Calculated properties

anisotropic Eliashberg theory in r²SCAN predicts that C40 NbSi2 (space group P6222) has an anisotropic Eliashberg Tc (r2SCAN) of 0.2 K. When NbSi2 (P6222) is measured, the superconducting temperature is 0.13 K.
r2SCAN meta-GGA gives ZnInGeAs₃ (space group Cm, no. 8) an enthalpy of formation of -0.26 eV/atom.
r2SCAN meta-GGA predicts that Mg₄ZnSe₅ (space group Cmc2₁, no. 36) has a volume of 25.6 Å³/atom.
r²SCAN, with independent particles gives TiO (space group P-62m) a film k at 248 nm of 1.57 and a film refractive index at 248 nm of 0.66.
optB86b-vdW gives TiW₇ (space group P4/mmm, no. 123) a magnetic moment per atom of 0.00 μB/atom.
r2SCAN meta-GGA predicts that Sc₅Tc₂C₇ (space group Cmmm, no. 65) has a calculated band gap of 0.00 eV.
ensemble Monte Carlo (on r²SCAN's valleys corrected by HSE06) gives Li₂HfN₂ (space group P3̄m1, no. 164) (remark: still rising where the simulation ends) a maximum of the electron velocity–field curve of 1.67 10⁷ cm/s.
r2SCAN meta-GGA predicts that SrPd₂Bi₂ (space group P2₁/m, no. 11) has a line resistivity at 8 nm linewidth and 300 K (square cross-section, r2SCAN) of 52.8 μΩ·cm.
r2SCAN meta-GGA gives ScZr₄Se₈ (space group R3̄m, no. 166) an enthalpy of formation of -1.66 eV/atom.
r²SCAN+rVV10 predicts that Ga2AlN3 (space group Cmc21) has a D_calc of 5.24 g/cm^3, a decomposition energy (negative if stable) of 1 meV/atom and an E_coh per atom of 5.05 eV/atom.
r2SCAN meta-GGA gives the (0001) KCaBiCl₆ surface (space group P3̄1c, no. 163) a specific surface energy of 0.13 J/m^2.
r2SCAN meta-GGA gives defect chalcopyrite CdGa₂Te₄ (space group I4̄, no. 82) a high-frequency dielectric constant ε∞ (r2SCAN) of 8.70.